{"formula": "Co6Ir", "sg": "C2/c, #15", "xc": "DFT (r2SCAN)", "average volume per atom [A^3/atom]": 11}
{"formula": "CuGaMoO5", "sg": "P-1, #2", "xc": "DFT (r2SCAN)", "average volume per atom [A^3/atom]": 12}
{"formula": "Fe3CoCuAl5", "sg": "Pm, #6", "xc": "DFT (r2SCAN)", "average volume per atom [A^3/atom]": 12}
{"formula": "ZnPdScF7", "sg": "P1", "xc": "DFT (r2SCAN)", "average volume per atom [A^3/atom]": 14}
{"formula": "Mg2MoSe3", "sg": "P-1, #2", "xc": "r2SCAN+rVV10", "average volume per atom [A^3/atom]": 20}
{"formula": "Ir2SiO7", "sg": "P1, #1", "xc": "r2SCAN+rVV10", "average volume per atom [A^3/atom]": 11}
{"formula": "Ca6MnBi3N2", "sg": "I4/mmm, #139", "xc": "r2SCAN+rVV10", "average volume per atom [A^3/atom]": 24}
{"formula": "NiCoMoS4", "sg": "Pmm2, #25", "xc": "r2SCAN+rVV10", "average volume per atom [A^3/atom]": 16}
{"formula": "NiSnTe3", "sg": "Cm, #8", "xc": "r2SCAN+rVV10", "average volume per atom [A^3/atom]": 27}
{"formula": "SrVO3F", "sg": "P21/c", "xc": "DFT (r2SCAN)", "average volume per atom [A^3/atom]": 15}
{"formula": "In2MoO3", "sg": "P2_1/c, #14", "xc": "DFT (r2SCAN)", "average volume per atom [A^3/atom]": 16}
{"formula": "Cu2ZnO2", "sg": "P2_12_12, #18", "xc": "DFT (r2SCAN)", "average volume per atom [A^3/atom]": 13}
{"formula": "Mg3FeInN4", "sg": "Pc", "xc": "DFT (r2SCAN)", "average volume per atom [A^3/atom]": 13}
{"formula": "NiPd3", "sg": "P6_3/mmc, #194", "xc": "DFT (PBEsol)", "average volume per atom [A^3/atom]": 14}
{"formula": "Cu3CdSbS5", "sg": "C222_1, #20", "xc": "r2SCAN+rVV10", "average volume per atom [A^3/atom]": 20}
{"formula": "MgAlSb", "sg": "P3m1, #156", "xc": "r2SCAN+rVV10", "average volume per atom [A^3/atom]": 25}
{"formula": "Ni2MoO5", "sg": "P-1", "xc": "r2SCAN+U", "average volume per atom [A^3/atom]": 11}
{"formula": "RuNb2O6", "sg": "Pbcn", "xc": "DFT (r2SCAN)", "average volume per atom [A^3/atom]": 11}
{"formula": "GdTiO3", "sg": "Cmcm", "xc": "r2SCAN+U", "average volume per atom [A^3/atom]": 12}
{"formula": "A15 W3Si", "sg": "Pm-3n, #223", "xc": "DFT (r2SCAN)", "average volume per atom [A^3/atom]": 15}
{"formula": "RuTa3S8", "sg": "Imm2, #44", "xc": "optB86b-vdW", "average volume per atom [A^3/atom]": 19}
{"formula": "SiSeF8", "sg": "P-1, #2", "xc": "r2SCAN+rVV10", "average volume per atom [A^3/atom]": 13}
{"formula": "AuSbSe2", "sg": "C2/c, #15", "xc": "r2SCAN+rVV10", "average volume per atom [A^3/atom]": 27}
{"formula": "Zr2IrSn", "sg": "P-1", "xc": "DFT (r2SCAN)", "average volume per atom [A^3/atom]": 21}